Calculated properties

r2SCAN+U run on La₄FeGa₃O₁₂ (P1̄) finished: Neel temperature = 19 K, T_MF = 46 K, θ_CW = -46 K, spin-wave bandwidth = 4.7 meV, largest spin-wave velocity = 3.1 km/s
r2SCAN run on Ba2In7Si (P-4m2) finished: real part of the relative permittivity at 633 nm = -2.6, imaginary permittivity ε″ at 633 nm = 24
r2SCAN run on BaNi₂In (Cmcm) finished: spontaneous magnetization = 0.085 T, spin polarization ratio at the Fermi level = 10 %
r2SCAN+rVV10 run on CsPbAlTe3 (Cmcm) finished: average volume of cesium atoms by Bader partitioning = 40.7 Å³, average volume of lead atoms by Bader partitioning = 26.6 Å³, average volume of aluminum atoms by Bader partitioning = 9.2 Å³, average volume of tellurium atoms by Bader partitioning = 51.1 Å³
HSE06 run on PdAu₃Al (C2/m) finished: theoretical band-gap energy = 0.00 eV
r2SCAN+rVV10 run on C₃H₂K₂O₅ (P2₁/c) finished: elastic constant C11 = 48.7 GPa, elastic constant C12 = 24.0 GPa, elastic constant C13 = 21.4 GPa, elastic constant C22 = 57.2 GPa, elastic constant C23 = 19.3 GPa, elastic constant C33 = 40.5 GPa
r2SCAN run on NbRh4Zn3 (P4/mmm) finished: real part of the relative permittivity at 633 nm = 12, imaginary permittivity ε″ at 633 nm = 24
r2SCAN run on Ba3Ag2Sn4 (C2/m) finished: Fermi-level density of states g(E_F) in the presence of SOC = 0.60 per eV per atom
r2SCAN+rVV10 run on Cs₃AuHF (P2₁/m) finished: density of states effective mass for electrons = 1.1 m_0, N_C (300 K) = 2.7e+19 per cm³, CB1–CB2 separation = 0.00 eV, m_h* = 2.5 m_0, valence band DOS mass = 4.9 m_0, effective density of states for holes at room temperature = 2.7e+20 per cm³
r2SCAN run on Sr₂Pt₄AlSi₃ (P4̄m2) finished: EFG tensor eigenvalue V_zz for Sr = 2.71 ×10²¹ V/m², (V_xx − V_yy)/V_zz at the Sr site = 0.14, Sr quadrupolar coupling magnitude = 20.0 MHz, highest zero-field quadrupole resonance frequency of the Sr nuclei = 3.32 MHz, EFG tensor eigenvalue V_zz for Al = -0.74 ×10²¹ V/m², (V_xx − V_yy)/V_zz at the Al site = 0.00
r2SCAN+rVV10 run on LaI₂Cl (Cmcm) finished: CBM effective mass = 2.70 m_0
r2SCAN+U run on NaLiUBr₆ (P3̄1c) finished: electron mass m* in the basal (ab) plane = 22 m_0